Calculated properties

## the aqueous equilibrium [Ge(OH)4] + C4H6O5 ⇌ [Ge(C4H5O5)(OH)3] + H2O, ligand, in any protonation state: L-malate
PBE0-D3(BJ)/SMD//B3LYP-D4 with no outer waters results
remark: not checked against measurements, and ωB97M-V/SMD's mean absolute error on binding constants is 9.3 log units
base-10 logarithm of the equilibrium constant at 25 °C: -3.0

## germanium-doped wurtzite ZnO (2.08% of the cation sites) with 2.08% compensating cation vacancies, stress-free, one quasi-random Zn46GeO48 cell, single domain
r2SCAN results
remark: the same calculation in r2SCAN+rVV10 missed its lab check
piezoelectric charge constant d33: 12.1 pm/V
piezoelectric charge constant d31: -6.0 pm/V
piezoelectric charge constant d15: -13.2 pm/V
d33,f with in-plane substrate clamping, along c: 6.02 pm/V

## gas-phase reaction between Ni(acac)2 and SiH2I2 that forms Ni(acac)I and SiH2IOC(CH3)(CHC(CH3)(O)), acac: acetylacetonate
PW6B95-D3(BJ)//ωB97X-D3(BJ) results
remark: not checked against measurements; the saddle lies below the separated products; a ground state's spin is unsure
enthalpic barrier at 298 K from infinitely separated reactants along the triplet reaction path: -1.9 kJ/mol

## Zn2SnO4 (P4122) with Ga on 3.12% of the Zn sites (7.7×10²⁰ cm⁻³), periodic array of neutral dopants, site beside 6 O, at the undoped r2SCAN lattice, site symmetry 2, no spin-orbit coupling
LAK on r2SCAN geometries results
remark: not checked against measurements; another form is close in energy, and other methods may prefer it
doping-induced valence band edge shift (aligned at the host cores): -0.021 eV
spectral weight PKm(k) of the valence band edge state: 92 %
projection of the VBM state onto Ga: 0.0 %
CBM energy of the doped crystal relative to the pristine CBM, after alignment at the host cores: -0.069 eV
spectral weight retained by the conduction band edge: 99 %
Ga-projected weight of the conduction-band edge: 1.4 %